{"compound": "Ti4MoIr3", "space_group": "I4/mmm", "method": "PET-OMat-S (machine-learned potential)", "shear modulus (Hill average) [GPa]": 84.88, "Young's modulus (Hill average) [GPa]": 224.3, "elastic constant C11 [GPa]": 330.0, "elastic constant C12 [GPa]": 142.2, "elastic constant C13 [GPa]": 148.4, "elastic constant C33 [GPa]": 348.8}
{"compound": "silver gallium tin selenide AgGaSnSe4", "space_group": "Imma, No. 74", "method": "r²SCAN", "shear modulus (Hill average) [GPa]": 18.66, "Young's modulus (Hill average) [GPa]": 50.93, "Poisson's ratio (Hill average)": 0.364, "longitudinal speed of sound in a polycrystal [km/s]": 3.841, "transverse speed of sound in a polycrystal [km/s]": 1.774}
{"compound": "chalcopyrite AlAgSe2", "method": "MACE-MPA-0 (machine-learned potential)", "shear modulus (Hill average) [GPa]": 15.60, "Young's modulus (Hill average) [GPa]": 42.44, "elastic constant C11 [GPa]": 70.00, "elastic constant C12 [GPa]": 46.37, "elastic constant C13 [GPa]": 43.11, "elastic constant C33 [GPa]": 56.16}
{"compound": "intermetallic MgInSnPb", "space_group": "P4mm, No. 99", "method": "SevenNet-l3i5 (machine-learned potential)", "remark": "doubtful: it relaxed to a cell whose proportions differ from the given one's by over 8%", "shear modulus (Hill average) [GPa]": 2.99, "Young's modulus (Hill average) [GPa]": 8.75, "elastic constant C11 [GPa]": 44.62, "elastic constant C12 [GPa]": 37.09, "elastic constant C13 [GPa]": 36.53, "elastic constant C33 [GPa]": 42.63}